interstitial O in amorphous InGaZnO4 of low density (5.53 g/cm³), at a site where it rests at charge 0 as a peroxide ion, with O bonded to Zn at 1.98 Å, In at 2.17 Å, and O bonded to Ga at 1.99 Å, Zn at 2.05 Å, In at 2.57 Å; HISS (remark: a learned potential made the glass; not checked against measurements, and a related check on crystals missed; a single hole may be bound too weakly; one site in one model); (−/0) CTL below the CBM 0.54 eV; (2−/−) CTL below the CBM 2.02 eV; (−/0) CTL above the VBM 3.03 eV; (2−/−) CTL above the VBM 1.55 eV